| Crystal | Symmetry | Case | Functional | Remark | Electronic DOS in a window of about ±0.2 eV centered on the Fermi energy [states/eV per atom] |
|---|---|---|---|---|---|
| trigonal Ge₂SbGaTe₅ | #156 | (0001) plane strained biaxially by +2%, remaining dimensions unchanged | vdW-DF-C09 | doubtful | 0.248 |